Simulation summary

compound & space group & method & magnetic moment per atom [μ_B/atom] \\
\hline
Re4Al3 & R-3 & r²SCAN & 0.00 \\
MgB₂C₂ & Pbcn & r²SCAN & 0.00 \\
WOs2Zn & Fm-3m & HSE06 & 0.00 \\
NaCuAl₂Te₄ & I-42m & r²SCAN+rVV10 & 0.00 \\
Mg₅Hf₂N₆ & C222 & HSE06 & 0.00 \\
Mg₂IrAg & P4/mmm & r²SCAN & 0.00 \\
V2B2C & R-3m & GGA-PBEsol & 0.00 \\
MoO₂Cl₂ & Cc & r²SCAN & 0.00 \\
CuZn2Te2I & P3m1 & r²SCAN & 0.00 \\
Cr₉C₇N₂ & Immm & r²SCAN & 1.01 \\
ZrWRe₂N₆ & C2 & r²SCAN & 0.00 \\
HgCdTe2 & I-42d & r²SCAN+rVV10 & 0.00 \\
KIn3Se3 & Pnnm & r²SCAN+rVV10 & 0.00 \\
Zr₃Te₂ & I4/mmm & r²SCAN+D4 & 0.00 \\
Na2BiTiNb3O4F16 & P1 & r²SCANh & 0.00 \\
SiSF8 & Cmm2 & HSE06+D3 & 0.00 \\
Sn₃Ta₄O₁₃ & R3 & r²SCAN & 0.00 \\
BSb₃N & P321 & r²SCAN & 0.00 \\
AcMgCdAl₂ & I-4m2 & r²SCAN & 0.00 \\
Li₂Rh & P6/mmm & r²SCAN & 0.00 \\
IrAl₂ & Fm-3m & rev-vdW-DF2 & 0.00 \\
Li₂InIrS₄ & R-3m & r²SCANh & 0.00 \\
NaBi3S5 & P-1 & HSEsol & 0.00 \\
Hg₂PoTe & Cmmm & r²SCAN+rVV10 & 0.00 \\
ordered AuIn₀.₅Ga₁.₅ & P-4m2 & r²SCAN & 0.00 \\
Ti₃VMoC₅ & R3m & r²SCAN & 0.00 \\
Ag2CdTiTe4 & I-42m & r²SCAN & 0.00 \\
Ba₃BN₃ & Pmma & r²SCAN & 0.00 \\
BeThN2 & R-3m & r²SCAN+rVV10 & 0.00 \\
rock-salt HgS & Fm-3m & r²SCAN & 0.00 \\
NaCaLa2Rh4O12 & Pm & r²SCAN & 0.15 \\
Pd₂Be₃Si & R-3m & r²SCAN & 0.00 \\